## monoclinic Al<sub>3</sub>AgTl<sub>2</sub>Si<sub>3</sub>O<sub>12</sub> (space group Cc)
r²SCAN results
D<sub>calc</sub>: 3.92 g/cm3
ΔE vs. competing phases: 35 meV/atom
cohesive energy (E<sub>coh</sub>): 5.76 eV per atom

## orthorhombic beryllium aluminate (BeAl<sub>2</sub>O<sub>4</sub>) (space group Pnma)
HSE06 results
calculated E<sub>g</sub>: 8.38 eV
measured: band gap = 9.0 eV (approximate value)

## orthorhombic KSiAsTe (space group Pca2<sub>1</sub>)
r²SCAN results
static dielectric constant κ: 8.3

## cubic Sc<sub>3</sub>Se<sub>4</sub> (space group Pm-3m)
r²SCAN results
volume: 22.5 Å³/atom